Ru(C6H6)(chd) adsorbed on Ru(0001) precovered with 3.8 NH per nm², 1.59 nm² cell, chd: 1,3-cyclohexadiene by r²SCAN+rVV10//rev-vdW-DF2 (remark: the same calculation in rev-vdW-DF2 missed its lab check on clean surfaces) -> E_ads (negative if bound) -1.49 eV, change in E_ads with respect to the pristine surface (positive = less strongly bound) 0.66 eV
MeOH adsorbed on Ge(100)-(2×1), with one OH and one H on each dimer, and every OH on the same side of the row, molecular adsorption, coverage 0.78 nm⁻² by rev-vdW-DF2//r²SCAN+rVV10 (remark: not checked against measurements) -> adsorption energy E_ads (negative = exothermic) -0.74 eV
SiH3OCH(CH3)2 adsorbed on Si-terminated C49-TiSi2(021) (axes a < c < b) by r²SCAN+rVV10//rev-vdW-DF2 (remark: the same calculation in rev-vdW-DF2 missed its lab check) -> E_ads (negative if bound) -0.62 eV, E_form using CH4, H2O, SiH4 and H2 gases as references 1.05 eV
InMe2(OiPr) adsorbed on α-cristobalite SiO2(101) with 4.9 single silanols per nm², molecular adsorption, coverage 0.61 nm⁻² by HSE06-D3//r²SCAN+rVV10 (remark: the same calculation in r2SCAN+rVV10 missed its lab check; counts from the monomer, though the vapour can be largely dimers; at best metastable, as a reacted form is lower in r2SCAN+rVV10) -> adsorption energy E_ads (negative = exothermic) -1.68 eV
H2 adsorbed on the (111) face of rhodium already covered with 2.5 cyclopentadienyl ligands per square nanometer, supercell area of 1.57 nm² by rev-vdW-DF2 (remark: this method missed its lab check on clean surfaces; an adsorbed state may be short-lived) -> E_ads (negative if bound) -0.22 eV
AcOH adsorbed on the bare RuO2(110) surface, molecular adsorption, coverage 0.85 nm⁻² by vdW-DF2 (remark: the same calculation in r2SCAN+rVV10 missed its lab check; at best metastable, as a reacted form is lower in r2SCAN+rVV10) -> adsorption energy E_ads (negative = exothermic) -1.44 eV
HF on hydroxylated monoclinic HfO2(-111) with 2.3 terminal and 2.3 bridging OH per nm², molecular adsorption, coverage 0.76 nm⁻² by ωB97M-V//r²SCAN+rVV10 (remark: not checked against measurements; at best metastable, as a reacted form is lower in r2SCAN+rVV10) -> adsorption energy E_ads (negative = exothermic) -0.69 eV
pyrrole adsorbed on hydroxylated α-Al2O3(0001), with 15.3 bridging OH per nm², coverage 0.73 per nm², intact by RPBE-D3//r²SCAN+rVV10 (remark: not checked against measurements) -> adsorption energy E_ads (negative = exothermic) -0.69 eV
HfCl4 on hydroxylated anatase TiO2(001) with 4.7 terminal OH per nm², molecular adsorption, coverage 0.78 nm⁻² by RPA+rSE@PBEsol//r²SCAN+rVV10 (remark: not checked against measurements; the real surface's reconstruction is left out) -> adsorption energy E_ads (negative = exothermic) -2.51 eV
atomic H adsorbed on Si(110), with one H on each top Si atom, coverage 0.80 per nm² by ωB97M-V//r²SCAN+rVV10 (remark: not checked against measurements; at best metastable, as a reacted form is lower in r2SCAN+rVV10; a bond of the surface opens) -> adsorption energy E_ads (negative = exothermic) -0.88 eV, Ead referenced to 0.5 H2 1.48 eV
adsorption system of Mo(C6H6)2 on hydroxylated ZrO2(-111) (monoclinic phase), 4.5 bridging OH nm^-2, molecular adsorption, coverage 0.75 nm⁻² by RPBE-D3//r²SCAN+rVV10 (remark: not checked against measurements) -> adsorption energy E_ads (negative = exothermic) -0.94 eV
Ni/Si-terminated NiSi(111) with adsorbed CH3NCH2 by rev-vdW-DF2 (remark: this method missed its lab check) -> E_ads (negative if bound) -2.44 eV, E_f [CH4(g)/NH3(g)/H2(g) reference] 0.67 eV